| formula | symmetry | case | method | remark | result |
|---|---|---|---|---|---|
| TaZnN2 | P4/mmm, tetragonal | at the lattice parameters of MgTaN2 | AM05+SOC | - | N(E) within ~0.2 eV of EF 0.200 states/eV per atom; average Fermi velocity 8.180 10⁵ m/s |
| Ta2ZrC | Cmmm, orthorhombic | - | PET-OMat-S (machine-learned potential) | without LO-TO splitting | highest phonon wavenumber at q = 0 (without LO–TO splitting) 699 cm⁻¹ |
| CdRb4P2 | R-3m, rhombohedral | - | r²SCAN | - | lowest Γ-point phonon frequency excluding acoustic modes (imaginary reported as negative) 37.98 cm⁻¹; average lattice thermal conductivity at 300 K 0.968 W/(m·K); phonon thermal conductivity perpendicular to the c-axis at 300 K 1.015 W/(m·K); c-axis lattice thermal conductivity at 300 K 0.875 W/(m·K); directionally averaged lattice thermal conductivity at 300 K without isotope scattering 0.972 W/(m·K) |
| CaC2N2Se2 | C2/c | - | LDA | - | computed band gap 2.7 eV |
| Ga2PtRh3 | P2/m, monoclinic | (001)-plane biaxial strain: +1% | TM | - | N(E) within ~0.2 eV of EF 0.707 states/eV per atom |
| Zr2Y2O7 | C2/m, monoclinic | - | GGA-PBEsol | - | volume 16 Å³/atom |
| In2CoY | Cmcm, orthorhombic | - | LDA | - | N(E) within ~0.2 eV of EF 0.816 states/eV per atom |
| LaZnSbN | R3m | on the lattice of LaZnAsN | BLYP | - | computed band gap 0.0 eV |